Computed values

When Sr substituting for Rb in RbNbOBr4 in C2 (1 in 4) is calculated with r²SCAN+rVV10, the energy of substitution is -1.71 eV.
We ran hybrid DFT (HSE06) on copper on the platinum site (next to 6 S) in a sheet of Pt3SeS5 (1 in 9) and found that its energy of substitution is 2.80 eV.
When silicon on the gallium site in Au2Ga2Sn in P63/mmc (1 in 12) is calculated with DFT-LDA (remark: doubtful: it includes the strain energy of another functional's geometry), the energy of substitution is 0.48 eV.
When ruthenium on the vanadium site in ScVO4 in C2/c (1 in 4) is calculated with mBEEF (remark: doubtful: it includes the strain energy of another functional's geometry), the energy of substitution is 6.07 eV.
We ran DFT (PBEsol) on manganese on the cadmium site (next to 4 Se) in MgCd4S3Se2 in Cm (1 in 12) and found that its energy of substitution is 0.56 eV.
When N substituting for O (next to 2 Li and 1 Ta) in LiTaO3 in Cmcm (1 in 18) is calculated with DFT-LDA (remark: doubtful: it includes the strain energy of another functional's geometry), the energy of substitution is 5.29 eV.
We ran DFT (PBEsol) on arsenic on the nitrogen site (4-fold site) in Ta4N5 in I4/m (1 in 20) and found that its energy of substitution is 4.93 eV.
We ran hybrid DFT (HSE06) on copper on the gallium site in V2GaC MAX phase (1 in 8) (remark: doubtful: it includes the strain energy of another functional's geometry) and found that its energy of substitution is 0.96 eV.
When aluminum on the zinc site (site 1 of 2) in MgCdZn4O6 in P3 (1 in 12) is calculated with MACE-MPA-0 (machine-learned potential), the energy of substitution is -3.20 eV.
When antimony on the germanium site (site 1 of 3) in La2Cu3MnGe4 in C222 (1 in 12) is calculated with hybrid DFT (HSE06) (remark: doubtful: it includes the strain energy of another functional's geometry), the energy of substitution is 0.05 eV.
We ran DFT-LDA on lead on the tin site in Cu2CdSnS2Se2 in Fmm2 (1 in 4) (remark: doubtful: it includes the strain energy of another functional's geometry) and found that its energy of substitution is 0.61 eV.
We ran SevenNet-l3i5 (machine-learned potential) on hafnium on the copper site in Ba2CuO3 in Immm (1 in 5) and found that its energy of substitution is -4.95 eV.
When S substituting for Se (site 1 of 2) in CdSe in Pmmn (1 in 12) is calculated with DFT (r2SCAN), the energy of substitution is -0.11 eV.
When iridium on the indium site (site 2 of 2) in γ-InSe (1 in 14) is calculated with r²SCAN+rVV10, the energy of substitution is 3.13 eV.
We ran MACE-MPA-0 (machine-learned potential) on tantalum on the niobium site in Nb2Cu3Si in P63/mmc (1 in 12) and found that its energy of substitution is 0.18 eV.
We ran hybrid DFT (HSE06) on germanium on the carbon site (site 4 of 8) in Ta4MoSi3C8 in P3m1 (1 in 24) (remark: doubtful: it includes the strain energy of another functional's geometry) and found that its energy of substitution is 0.07 eV.
We ran DFT (r2SCAN) on Sr substituting for V in ilmenite-type CuVO3 in R-3 (1 in 8) and found that its energy of substitution is 1.79 eV.
When iridium on the arsenic site (site 3 of 4) in AsS2 in P21 (1 in 8) is calculated with hybrid DFT (HSE06) (remark: doubtful: it includes the strain energy of another functional's geometry), the energy of substitution is 0.62 eV.
When bromine on the chlorine site in Sr2HFCl2 in P-4m2 (1 in 16) is calculated with hybrid DFT (HSE06), the energy of substitution is 0.51 eV.
When gold on the copper site in CaCu2Ga3 in P6/mmm (1 in 12) is calculated with MACE-MPA-0 (machine-learned potential), the energy of substitution is -0.37 eV.
We ran rMS-RPBEl on lead on the magnesium site in Mg4IrCu in I422 (1 in 32) (remark: doubtful: it includes the strain energy of another functional's geometry) and found that its energy of substitution is 0.41 eV.
We ran SOGGA on bismuth on the tin site in SnAl4O7 in Pmn21 (1 in 4) (remark: doubtful: it includes the strain energy of another functional's geometry) and found that its energy of substitution is 1.99 eV.
We ran r²SCAN-L on silver on the tantalum site in D022 TaAl3 in I4/mmm (1 in 9) (remark: doubtful: it includes the strain energy of another functional's geometry) and found that its energy of substitution is 2.33 eV.
We ran r²SCAN+D3(BJ)+SOC on I substituting for Se in Cu2HgGeS2Se2 in C2 (1 in 8) (remark: doubtful: it includes the strain energy of another functional's geometry) and found that its energy of substitution is 1.04 eV.